| Formula | Symmetry | Case | Method | Density of electronic states g(E) within roughly 0.4 eV on either side of the Fermi level [states/eV per atom] |
|---|---|---|---|---|
| Ba3Al5 | P63/mmc | neutral Ba vacancy (14-fold site), 32-atom cell | N12-SX | 0.395 |
| SrMg4Zn | Pmma | Cd_Mg (next to 6 Mg, 4 Sr and 2 Zn), 1 in every 16 substituted | r2SCAN meta-GGA | 0.447 |